Calculated properties

Formula & System & Theory & Remark & ⁶⁷Zn quadrupolar coupling constant C_Q [MHz] \\
\hline
amorphous InGaZnO4 of low density (5.24 g/cm³) & Zn atom (bonded to 4 O; 3.79 Å from the defect) at an O vacancy with one H 3.7 Å away (charge -1; as H on metal; the missing O was bonded to 1 In and 2 Zn; the metals nearest to the vacant site are In at 1.7 Å, Zn at 1.8 Å, Zn at 1.9 Å, Zn at 2.5 Å and Zn at 3.2 Å) & LAK on r2SCAN geometries & such values missed their lab check; a learned potential made the glass; metals trap two of the electrons, and in HSE06 such forms are almost never as stable as charge +1 & -28.6 \\